Ti2Mo4Si5 (space group Ibam) by DFT-r2SCAN => resistivity times mean free path along worst axis 40.7 ×10⁻¹⁶ Ω m²
Li2HgCl4 (space group P-42m) by r²SCAN+rVV10 => calculated band gap 3.2 eV
Ag2CdCl6 (space group P21/c) by r²SCAN+rVV10 => mean Bader basin volume (Ag) 16.5 Å³, mean Bader basin volume (Cd) 16.1 Å³, mean Bader basin volume (Cl) 27.6 Å³
Ba2Mg6Zn3 (space group P-62m) by DFT-r2SCAN => calculated band gap 0.0 eV
Th2CoNiSi4 (space group Amm2) by DFT-r2SCAN => interband ε2 (0.5 eV) 68, interband ε2 (0.75 eV) 45, interband ε2 (1 eV) 34, interband ε2 (1.25 eV) 30, interband ε2 (1.5 eV) 25, interband ε2 (2 eV) 19
Sr3LuIrO6 (space group R-3c) by DFT-r2SCAN => nearest neighbours (Ir–O) 2.09 Å, nearest neighbours (Lu–O) 2.23 Å, nearest neighbours (Sr–O) 2.50 Å
Gd3RuO7 (space group Cmcm) by DFT-r2SCAN => hole mass (along b) 1.8 m_e, hole mass (along c) 4.3 m_e, hole mass (along a) 7.2 m_e
CaOsSi (space group P4/nmm) by DFT-HSE06 => calculated band gap 0.0 eV
Rh4IrPt4 (space group I4/mmm) by DFT-r2SCAN => states at Fermi level with spin-orbit coupling 1.52 per eV per atom, cohesive energy with spin-orbit coupling 5.33 eV/atom
MgSbF5 (space group P2_1/c) by DFT-r2SCAN => volume 14 Å³/atom
Sr4CaO5 (space group I4/m) by r²SCAN + SOC => valence spin splitting 0.00 meV, valence spin splitting coefficient α 0.00 eV Å, conduction spin splitting 0.00 meV, conduction spin splitting coefficient α 0.00 eV Å
Y4Mo2Ga3C3 (space group C2/c) by DFT-r2SCAN => formation energy -0.5 eV/atom
Rb2YAcS4 (space group P2/m) by r²SCAN+rVV10 => calculated least direct gap with spin-orbit coupling 2.75 eV
Sr2CaSnO (space group P4/mmm) by r²SCAN+rVV10 => elastic constant (C11) 113 GPa, elastic constant (C12) 18.8 GPa, elastic constant (C13) 30.3 GPa, elastic constant (C33) 99.7 GPa, elastic constant (C44) 51.9 GPa, elastic constant (C66) 37.2 GPa
zeta-FeZn13 by DFT-r2SCAN => nearest neighbours (Fe–Zn) 2.51 Å, nearest neighbours (Zn–Zn) 2.52 Å
CsFeCl4 (space group Pnma) by DFT-HSE06 => calculated least direct gap 3.70 eV